Formula	Space group	Theory	Effective density of states in the valence band at 300 K [per cm³]	Valence-band separation E$_{v1}$ − E$_{v2}$ within the VBM spin channel [eV]	Separation of the valence-band edges of the two spin channels [eV]
triclinic NaTl$_{2}$MnBr$_{6}$ (sodium thallium manganese bromide)	P$\bar{1}$	r2SCAN+U+rVV10	2.1e+20	0.01	0.07